Computed values

Q: What does r2SCAN+D4 give for Ba$_{3}$SiO$_{5}$ (tribarium silicate) (space group P$\bar{4}$3m)?
A: The effective mass of electrons is 0.43 m₀.

Task: estimate the r²SCAN result for CdLuOP (space group R$\bar{3}$m).
Answer: effective mass of electrons 0.29 m₀

Q: What does LDA give for CdMg$_{2}$S$_{4}$Zn (space group P$\bar{4}$2m)?
A: The effective mass of electrons is 0.20 m₀.

Task: estimate the mBJ result for Ga$_{2}$SSe$_{2}$ (space group Imm2).
Answer: effective mass of electrons 0.26 m₀